With ωB97X-D3(BJ), we obtain for the transition state of the gas-phase ligand exchange TiI4 + GeH4 → TiHI3 + GeH3I (singlet path) a Ge-I distance (forming bond) of 2.78 Å and a Mayer bond order of the forming Ge-I bond of 0.56.